First-principles data

Compound & Case & Method & Remark & Desorption energy of the gaseous product [eV] \\
\hline
alpha-cristobalite SiO₂ (101) surface, single silanol coverage 4.9 /nm² & reaction O-H* + SiMe3(NC4H8) → O-SiMe3* + pyrrolidine (first ligand exchange), slab model with a 1.63 nm² lateral cell & ωB97M-V//r2SCAN+rVV10 & not checked against measurements; includes a rearrangement after desorption; the by-product is still bonded & -0.21 \\